DFT results

- tetragonal Cu2CeSi2 [#139]: DFT-HSE06 spin moment of Ce 0.97 μB [expt.: ordered moment 0.1 μB (ThCr2Si2 type, for Ce, incommensurate spin-density-wave order, neutron diffraction)]